formula, space group, method, remark, result
Co2Ni5(51-1), #15, r2SCAN+rVV10, -, surface energy σ 2.7 J/m2
IrSiTi, #62, "r2SCAN, quasi-harmonic to first order", -, r²SCAN orientation-averaged coefficient of linear thermal expansion at 300 K 7.5 ppm/°C; average linear thermal expansion coefficient from 300 to 1000 K calculated with r2SCAN 8.2 ppm/°C; mode-averaged Grüneisen parameter at 300 K calculated with the r²SCAN functional 1.91; r2SCAN thermal pressure coefficient at 300 K 4.93 MPa/K
Y3C2, P-3m1, r2SCAN+D4, -, bulk elastic modulus 58 GPa
Ge2NiPt, #11, r2SCAN, −0.46 eV on another face, r²SCAN ΔE_ads(F) -0.88 eV